Q: What does r²SCAN+rVV10 give for rhombohedral CsK₂Ag₃Bi₂ intermetallic (R3̄m, #166)?
A: The minimum Ag–Bi interatomic distance is 2.79 angstrom, the minimum K–Bi interatomic distance is 3.61 angstrom and the minimum Cs–Bi interatomic distance is 4.01 angstrom.

Task: estimate the r²SCAN+rVV10 result for Cu(SO4)2 (C2/m).
Answer: minimum S–O interatomic distance 1.43 angstrom and minimum Cu–O interatomic distance 1.88 angstrom